Simulation summary

Task: estimate the GAM result for Cr₄N(010) surface (Fdd2, No. 43) (9.2 Å thick layer).
Answer: work function 3.67 eV